Compound; Space group; Case; Method; Remark; Result
K2Ni4Te3Se; Amm2; -; SevenNet-0 (machine-learned potential); -; θD from elastic constants 133.7 K
Cs2TeCl4Br2; I4/mmm; (100) facet, 7.5 Å thick layer; r2SCAN+D4; -; E_vac − E_VBM 6.57 eV
FeNi4Zn3; P4/mmm; Pt_Ni defect (next to 4 Ni and 8 Zn), 6.25% Pt-doped; DFT (r2SCAN); -; "mean density of states in a window of roughly ±0.4 eV centred on EF 0.480 states/eV per atom; spin polarisation in the vicinity of the Fermi level -32.78 %; total magnetization of the cell 15.04 μB; maximum site-projected spin moment 3.032 μB"
GaAlBAs3; Imm2; -; hybrid DFT (HSE06); -; "calculated lowest direct bandgap 1.458 eV; orientationally averaged effective hole mass (harmonic average) 0.211 m0"
TiNbW2Al12; Pmmm; Nb_W[0] defect, 32-atom supercell; DFT-PBEsol; -; mean density of states in a window of roughly ±0.4 eV centred on EF 0.278 states/eV per atom
La2MnAuN; P4/mmm; -; SevenNet-0 (machine-learned potential); -; formation enthalpy -0.71 eV per atom
NbW2Mo; Immm; (010) facet, 9.0 Å thick layer; AM05; -; mean density of states in a window of roughly ±0.2 eV centred on EF 0.693 states/eV per atom
half-Heusler TiNiGe; -; (110) facet, 11.9 Å thick layer; GW (G₀W₀@r2SCAN); -; calculated Eg 0.49 eV
MoSi2-type Ti2Pd; -; Al_Ti defect, 1 out of 18; DFT-PBEsol; -; substitutional energy -0.43 eV
MnPtSe4; C2/m; -; r2SCAN+rVV10; not the ground state; avg. interlayer spacing 5.515 Å
Y3Rh2Sn; P4/mmm; (101) facet, 9.7 Å thick layer; hybrid DFT (HSE06); -; electron work function 3.11 eV
NaSrTa2O6; Cmmm; V_O[0] defect (site 3 of 3), 30-atom supercell; DFT (r2SCAN); doubtful: a label or description may not fit the structure that was computed; "mean radial displacement of the defect's first coordination shell (positive outward) -0.066 Å; maximum host-atom displacement Δr_max 0.423 Å"